Simulation summary

crystal; symmetry; case; method; surface energy [J/m^2]
Hf3AlC; Cmcm; (130) surface; DFT (r2SCAN); 2.1